formula  space group  case  method  remark  result
CoPt3Ni3  Imm2  -  r2SCAN-L  doubtful: it includes the strain energy of another functional's geometry  enthalpy of formation -0.03 eV atom⁻¹
CrReO6  P4/mmm  on the lattice of CrMoO6  DFT (r2SCAN)  -  density of states N(E) averaged over approximately EF ± 0.2 eV 0.300 states/eV per atom
BaSrPb2Zn2N4  Amm2  on the lattice of BaSrCa2Zn2N4  TM  -  theoretical energy band gap 0.00 eV
Ca2AlGaSn2H2  P3m1  -  DFT (r2SCAN)  -  enthalpy of formation -0.46 eV atom⁻¹
BaLaNO  R3m  -2.4% biaxial strain in the (0001) plane  PBEsol+D3(BJ)  -  hole conductivity effective mass (directional harmonic mean) 1.024 m0
Mg4ZnS5  R3m  -  DFT (PBEsol)  -  hole conductivity effective mass (directional harmonic mean) 0.624 m0
LuAlH6  R-3m  at 6 GPa  optPBE-vdW  -  average volume per atom 7.6 Å³/atom
thortveitite-type indium disilicate  -  -  AK13  doubtful  hole conductivity effective mass (directional harmonic mean) 3.095 m0
BaCaAl4O8  Pm  -1.5% biaxial strain in the (100) plane  hybrid DFT (HSE06)  -  maximum first-shell Ca–neighbour separation r_max 2.928 Å; out-of-plane strain normal to (100) 0.836 %
C12H12N2Se2  P-1  -  PBEsol+D3(BJ)  -  theoretical lowest direct band-gap energy E_dir 1.976 eV
TiV2Fe  Immm  -  DFT (PBEsol)  without LO-TO splitting  highest-frequency Γ mode without LO–TO splitting 323 1/cm
Ga5As2Sb3  R-3m  -  PET-OMAD-S (machine-learned potential)  -  average volume per atom 21.3 Å³/atom
CsHBr2  I4/mcm  +2.25% shear strain between [110] and [001]  DFT (PBEsol)  -  strain energy Es 0.264 meV atom⁻¹; shear stress τ 0.114 GPa
SnCl3F3Si  C2/m  -  rVV10  without LO-TO splitting  highest-frequency Γ mode without LO–TO splitting 586 1/cm
V3Te2Se4  Cm  -1% uniaxial strain along [010]  PBEsol+DMFT  -  highest long-lived on-site d-electron moment in the paramagnetic (PM) phase 0.537 μB; largest instantaneous d-shell magnetic moment 1.956 μB; effective mass enhancement 1.423
CaTi2O4  Cmcm  -  DFT (r2SCAN)  -  density of states N(E) averaged over approximately EF ± 0.4 eV 0.420 states/eV per atom
Zr8Cu2FeNi  P422  -  DFT (r2SCAN)  -  unit-cell edge length a 6.502 Å; length of lattice vector c 5.294 Å; density 7.206 g/cm^3; average nearest-neighbor distance 2.710 Å; shortest Zr–X distance (X in the first shell) 2.741 Å; maximum first-shell Zr–neighbour separation r_max 3.472 Å
Co7Al  Fm-3m  +0.75% biaxial strain in the (001) plane  DFT (PBEsol)  -  density of states N(E) averaged over approximately EF ± 0.2 eV 1.327 states/eV per atom; degree of spin polarisation around EF -63.31 %; largest on-site spin moment 1.430 μB; E_MAE (easy axis > 0) -0.001 meV atom⁻¹; MAE per unit volume (positive for easy-axis anisotropy) -0.021 MJ/m³; mL (most magnetic element) 0.067 μB
Ba3GeAlSn2  Imm2  -  DFT (PBEsol)  -  bulk elastic modulus 35 GPa
PbSnZnS3  I4mm  -  DFT (r2SCAN)  -  enthalpy of formation -0.57 eV atom⁻¹
Ta12NiRh3  Fm-3  -  PET-OMat-S (machine-learned potential)  without LO-TO splitting  highest-frequency Γ mode without LO–TO splitting 248 1/cm
TaIr3  R-3m  -  DFT (r2SCAN)  -  bulk elastic modulus 350 GPa
TiMo5  Cmmm  on the lattice of HfMo5  HSEsol+SOC  -  theoretical energy band gap 0.00 eV
C14H12Cl6Si2  P-1  -  DFT (LDA)  -  theoretical lowest direct band-gap energy E_dir 4.162 eV
In3Ga2P2As3  Cm  -  MACE-MPA-0 (machine-learned potential)  -  average volume per atom 25.9 Å³/atom
LaRuPbSi  P21/m  +2% uniaxial strain along [010]  DFT (r2SCAN)  -  average volume per atom 22.6 Å³/atom
UCuP2  I4/mmm  +4.5% biaxial strain in the (001) plane, other dimensions held  PET-OMat-S (machine-learned potential)  -  strain energy Es 51.65 meV atom⁻¹; average in-plane stress (σxx + σyy)/2 (tensile > 0) 10.03 GPa
CrPt3Te8  C2/m  -  hybrid DFT (HSE06)  -  theoretical energy band gap 0.00 eV
NbAu5  Cmmm  +2% biaxial strain in the (001) plane, other dimensions held  PET-OMat-S (machine-learned potential)  -  strain energy Es 12.07 meV atom⁻¹; average in-plane stress (σxx + σyy)/2 (tensile > 0) 5.077 GPa
cesium diuranate  C2/m  +2.25% biaxial strain in the (001) plane  DFT (r2SCAN)  -  maximum first-shell O–neighbour separation r_max 2.353 Å; out-of-plane strain normal to (001) -2.177 %
Rb2TlScCl6  P4/mmm  -  PET-OMAD-S (machine-learned potential)  -  lowest Γ-point phonon frequency excluding acoustic modes (imaginary reported as negative) -140.1 1/cm
Mn2Mo3Pt2Ni3  P4/mmm  on the lattice of Mn2Fe3Pt2Ni3  v2-sregTM  -  magnetization M 0.76 Bohr magnetons per atom